Computed values

Q: What does HSE give for FrCu3S2 (space group P-3m1)?
A: The computed band gap is 2.8 eV.

Q: What does r²SCAN give for Mg4K2Cs2SbAs3 (space group I4mm, tetragonal) (+1.5% biaxial strain parallel to (001))?
A: The computed smallest direct gap is 1.531 eV.

Task: estimate the r²SCAN result for CaMgIn (space group P4/nmm) (at 1 GPa) (remark: without LO-TO splitting).
Answer: highest zone-center phonon frequency 246 cm-1

Task: estimate the PBEsol+SOC result for delta-SnAu (space group P63/mmc, hexagonal) (uniaxially strained by +3% along [1-100]) (remark: without LO-TO splitting).
Answer: highest zone-center phonon frequency 168 cm-1